DFT results

| compound | case | method | remark | result |
|---|---|---|---|---|
| alpha-aluminium oxide | Zr–C defect pair (Zr_Al–C_O), charge +1, atom: O with 3 Al at 1.81 to 2.11 Å and 1 Zr at 1.98 Å, 2.0 Å from the defect | r²SCAN ΔSCF | such values missed their lab check | O 1s core-level shift relative to the perfect crystal 0.20 eV; initial-state component of the oxygen 1s XPS chemical shift, referenced to the defect-free host 0.49 eV; final-state contribution to the O 1s core-level shift relative to the perfect crystal -0.29 eV |
| amorphous Ga-Zn oxide (Ga:Zn = 5:1) | O atom (neighbours Ga at 1.91 Å (which has 4 O), Zn at 2.03 Å (4 O), Ga at 2.13 Å (5 O), Ga at 2.21 Å (5 O); 3.1 Å from the defect) at an O vacancy (charge +2; the missing O was bonded to 2 Ga and 1 Zn; nearest metals Zn at 2.2 Å, Ga at 2.4 Å, Ga at 2.9 Å, Zn at 3.3 Å and Ga at 3.3 Å) | r²SCAN ΔSCF | not checked against measurements; a learned potential made the glass; includes a lasting rearrangement of the glass; without the cell's charged background, about 0.2 eV higher per unit of positive charge | O 1s core-level shift (CLS) from the mean O binding energy in the pristine film -0.09 eV |
| Hf0.5Zr0.5O2/SiO2/Si(001) | O atom (bonded to 2 Si at 1.67 Å with an angle of 164°; 2.7 Å from the defect's centre; 2.8 Å into the amorphous SiO2 from the Si/SiO2 interface at the channel's lower face) at interstitial H (charge +1; 2.8 Å into the amorphous SiO2 from the SiO2/Hf0.5Zr0.5O2 interface nearest the channel's lower face) in a stack | r²SCAN ΔSCF on HSE06 geometries | atoms' shifts narrowly missed their lab check; one small model of the interface | ΔE_B(O 1s) relative to the average inside the defect-free amorphous SiO2 on the upper channel surface 0.86 eV |
| a-InZnO (In:Zn = 2:1) | O atom (neighbours Zn at 1.83 Å (which has 3 O), Zn at 1.97 Å (5 O), In at 2.04 Å (4 O); 2.59 Å from the defect) at an O vacancy (charge +2; the missing O was bonded to 1 In and 3 Zn; nearest metals Zn at 1.9 Å, Zn at 2.3 Å, Zn at 2.4 Å, In at 2.5 Å and In at 3.3 Å) | r²SCAN ΔSCF | not checked against measurements; a learned potential made the glass; without the cell's charged background, about 0.2 eV higher per unit of positive charge | O 1s core-level shift (CLS) from the mean O binding energy in the pristine film 0.16 eV |
| low-cristobalite SiO2 (101) facet terminated by single silanols at 4.9/nm² | O atom (in C3H9O5Si; bonded to O and Si) of the adsorbed product of the step O-SiMe(OMe)2* + O3 → O-Si(OMe)2(OOOMe)* (earlier: SiMe(OMe)3 binds at O-H and loses OMe as MeOH), coverage 0.61 per nm² | PBEsol ΔSCF on r²SCAN+rVV10 geometries | not checked against measurements; the product may have lower forms; less sure, as electrons probably drifted into a level that the hole pulls down | O 1s core-level shift with respect to O bound to another O in gaseous O3 -3.41 eV |
| bare h-La2O3(0001) | O atom (bonded to H and C, and to La of the surface; donating an H bond to O) of intact adsorbed MeOH, coverage 0.83 per nm² | PBEsol ΔSCF on r²SCAN+rVV10 geometries | not checked against measurements; at best metastable, as a reacted form is lower; a little less sure, as it converged slowly | O 1s BE shift from O bonded to H and C in methanol vapor -2.08 eV |
| nitrided SiO2 on the polar faces of 4H-SiC | O atom (bonded to 2 Si at 1.60 to 1.71 Å with an angle of 128°; 2.2 Å from the defect's centre; 4.1 Å into the amorphous SiO2 from the interface at the Si face (0001) of 4H-SiC) at interstitial H (charge -1; 2.1 Å into the amorphous SiO2 from the interface at the Si face (0001) of 4H-SiC) in a stack | HSE06 ΔSCF | atoms' shifts narrowly missed their lab check; one small model of the interface | O 1s core-level shift relative to the same atom in the defect-free structure -2.00 eV |
| TiN(001)–amorphous ZrO2–TiN(001) junction with O added at an areal density of 5.2 nm⁻² | O atom (bonded to 1 Ti at 1.87 Å and 2 Zr at 2.12 to 2.22 Å; 2.8 Å from the defect's centre; 1.9 Å into the amorphous ZrO2 from the electrode's outer plane) at F on O's site (1.9 Å into the amorphous ZrO2 from the electrode's outer plane) in a stack | r²SCAN ΔSCF | atoms' shifts narrowly missed their lab check; one small model of the interface | O 1s core-level shift relative to the same atom in the defect-free structure 0.14 eV |
| amorphous 3:2:1 indium-gallium-zinc oxide | O atom (neighbours In at 2.01 Å (which has 5 O), In at 2.11 Å (5 O), In at 2.19 Å (5 O); 2.63 Å from the defect) at an O vacancy (charge +2; the missing O was bonded to 3 In and 1 Ga; nearest metals In at 2.3 Å, In at 2.4 Å, Ga at 2.4 Å, In at 2.5 Å and Ga at 3.7 Å) | r²SCAN ΔSCF | not checked against measurements; a learned potential made the glass; without the cell's charged background, about 0.2 eV higher per unit of positive charge | O 1s core-level shift (CLS) from the mean O binding energy in the pristine film 0.29 eV |
| HfO2/SiO2/strained-Si0.75Ge0.25(001) stack (Si in-plane lattice parameter) | O atom (bonded to 1 Si at 1.62 Å and 1 Sb at 2.02 Å with an angle of 151°; bonded to the added Sb; at the Si0.75Ge0.25/SiO2 interface at the channel's upper face) at a Si dangling bond (backed by one Ge, one O and one Si) with Sb in place of the Si (charge 0; 0.3 Å into the Si0.75Ge0.25 from the Si0.75Ge0.25/SiO2 interface at the channel's upper face) in a stack | PBEsol ΔSCF on HSE06 geometries | atoms' shifts narrowly missed their lab check; one small model of the interface; the alloy is an ordered stand-in | O 1s core-level shift relative to the same atom in the defect-free structure -0.88 eV; initial-state contribution to the O 1s core-level shift relative to the same atom without the defect -0.46 eV; final-state component of the O 1s CLS vs. the same atom in the defect-free cell -0.42 eV |
| a-InZnO (In:Zn = 1:3) | O atom (neighbours Zn at 1.92 Å (which has 4 O), Zn at 1.93 Å (4 O), Zn at 1.96 Å (3 O), Zn at 1.97 Å (4 O); 2.51 Å from the defect) at an O vacancy holding two H (charge 0; as two H on metals; the missing O was bonded to 1 In and 3 Zn; nearest metals In at 2.0 Å, Zn at 2.1 Å, Zn at 2.1 Å, Zn at 2.3 Å and In at 3.3 Å) | HSE06 ΔSCF on r²SCAN geometries | not checked against measurements; a learned potential made the glass | O 1s core-level shift (CLS) from the mean O binding energy in the pristine film -0.49 eV |
| SiO2 layer on the (001) surface of silicon | O atom (bonded to 2 Si at 1.61 to 1.64 Å with an angle of 134°; 3.1 Å from the defect's centre; 0.3 Å into the amorphous SiO2 from the interface) at a Si dangling bond (backed by three O) with added OH (charge 0; 2.6 Å into the amorphous SiO2 from the interface) in a stack | PBEsol ΔSCF on HSE06 geometries | atoms' shifts narrowly missed their lab check; one small model of the interface | O 1s XPS peak shift toward higher binding energy from the average position inside the amorphous SiO2 before the defect is introduced -0.83 eV; O 1s initial-state shift with respect to the average binding energy in the interior of the amorphous SiO2 without the defect 0.12 eV; O 1s CLS, screening part (ref. mean line inside defect-free a-SiO2) -0.95 eV |